zinc blende AlN with Be on 25% of the cation sites and Ti on 25% of the cation sites, stress-free, one quasi-random Al24Be12Ti12N48 cell
functional: DFT (LDA)
remark: not checked against measurements
a: 4.303 Å

CaTiO3 (perovskite, 8 f.u. cell, 1 C in place of Ti), zero stress, P1, pseudocubic a ≤ b ≤ c
functional: r2SCAN+rVV10
remark: not checked against measurements
lattice constant a: 3.804 Å
b-axis lattice constant: 3.817 Å
lattice parameter c: 3.832 Å
unit-cell volume per formula unit (V/Z): 55.61 Å³
average bond angle at the anions bridging octahedra: 152.1 °
maximum deviation of the cell angles from 90°: 1.7 °